Compound	System	Theory	Remark	dTS(Ru–O), reacting atoms [Å]	dTS(Ru–C), reacting atoms [Å]
amorphous SiO₂ surface bearing 4.1 OH groups per nm²	reaction Ru(chd)(CO)3 → Ru(chd)(CO)2* + CO (Ru(chd)(CO)3 = tricarbonyl(1,3-cyclohexadiene)ruthenium) at a full inhibitor layer of acetic acid (bound by AcOH + OH* → C2H3O2* + H2O; 3.4 per nm²), less one molecule per cell,, simulation cell cross-section 1.45 nm²	r2SCAN+rVV10	one patch of a glass that a learned potential made; the slab has a lower form	2.94	3.23